Formula  Case  Theory  Remark  Result
rupture of the Si–N bond of Si(NH2)3-NHSiH3 (a molecular model of silicon nitride) by the HF2⁻ anion together with the NH4⁺ cation in water  reactants plus 3 explicit H2O, preformed etchant complex conc. 1 M, associative mechanism  LC-ωPBE-D3(BJ)/SMD//B3LYP-D4  this method missed its lab check; the change with temperature is unreliable; probably overstates the barrier, as another protonated group would leave first; ωB97M-V's Si-N barriers are far below those from measured etch rates  log10 of the per-bond transition state theory rate in s⁻¹ at 80 °C with 1 M preformed etchant complex 6.7
the aqueous cleavage of the In-O bond of In(OH)2(H2O)-OZn(OH)(H2O)2 (a cluster model of an oxide of In, Ga, Zn or Sn, such as IGZO or ITO) by F⁻  3 further explicit waters, etchant at 1 mol/L, a path on which the metal first binds the new group  ωB97M-V/C-PCM//B3LYP-D4  this method missed its lab check; the change with temperature is unreliable; the metal has fewer neighbors than in many solids, so may react far more easily than its film; the metal may hold too few waters; ωB97M-V's barriers on metals are below measured ones; forms with a further bridge, which can be much lower, were left out  log₁₀(k_TST/s⁻¹) per bond (80 °C, [etchant] = 1 M) 7.3